Computed values

CNb<sub>8</sub> in P-3m1 by r2SCAN -> E<sub>form</sub> 0.02 eV per atom
H<sub>3</sub>Hf<sub>2</sub>Mn<sub>3</sub>Si in R3m by r2SCAN -> maximum local moment m<sub>max</sub> 1.87 μ_B, net magnetization 0.00 T, modulus of the electron spin polarization P(E<sub>F</sub>) 0.00 %, energy change from FM to the most stable non-FM ordering -34 meV per magnetic atom
O<sub>4</sub>PtSn in Pmc2<sub>1</sub> by r2SCAN -> crystallographic density D<sub>x</sub> 8.52 g cm⁻³, energy relative to competing phases 67 meV per atom, cohesive energy E<sub>c</sub> 4.56 eV per atom
B<sub>6</sub>Sb in R-3m, (02-21) facet by r2SCAN+rVV10 -> E<sub>surf</sub> 2.43 J/m^2
Cr2Mn3 in I4/mmm, (001) surface by r2SCAN+rVV10 -> E<sub>surf</sub> 2.22 J/m^2
SnTa in P6/mmm by r2SCAN -> atomic volume 23.0 A^3/atom
NiO<sub>6</sub>Sb<sub>3</sub> in P-1 by r2SCAN+U+rVV10 -> atomic volume 14.5 A^3/atom
B<sub>4</sub>CoFe<sub>3</sub>Y<sub>4</sub> in Pmm2 by r2SCAN -> atomic volume 15.2 A^3/atom
CGaN<sub>3</sub>Zn in Pmc2<sub>1</sub> by r2SCAN+rVV10 -> net magnetic moment μ 0.00 Bohr magnetons per atom
Rh2ZrS5 in C2/m by r2SCAN+rVV10 -> net magnetic moment μ 0.00 Bohr magnetons per atom
NaLiC2O4·8H2O in P-1 by r2SCAN+rVV10 -> elastic shear modulus 11 GPa, Young's modulus (Y) 27 GPa
AlFe<sub>2</sub>GeRu<sub>4</sub> in R-3m by r2SCAN (remark: the magnetic order is undecided) -> maximum local moment m<sub>max</sub> 3.13 μ_B, net magnetization 0.82 T, modulus of the electron spin polarization P(E<sub>F</sub>) 71 %, energy change from FM to the most stable non-FM ordering 3 meV per magnetic atom
Mn<sub>2</sub>V in P-3m1 by r2SCAN -> atomic volume 13.9 A^3/atom
spinel cobalt chromite by r2SCAN+U -> crystallographic density D<sub>x</sub> 5.18 g cm⁻³, energy relative to competing phases -81 meV per atom; vs observed: density 5.26 g/cm³ (spinel, X-ray density)
MnO<sub>3</sub>Zr in R3c, start: HSE06 by G₀W₀@HSE06 -> G₀W₀(HSE06) fundamental gap 5.37 eV, smallest direct QP gap between same-spin bands from one-shot GW on HSE06 5.39 eV, energy separation between spin-up and spin-down conduction band minima from one-shot GW on HSE06 0.00 eV, valence band edge spin splitting (HSE06+G0W0) 0.00 eV
Ca3ZrO5 in Pnnm by r2SCAN -> crystallographic density D<sub>x</sub> 3.93 g cm⁻³, energy relative to competing phases 73 meV per atom, cohesive energy E<sub>c</sub> 6.26 eV per atom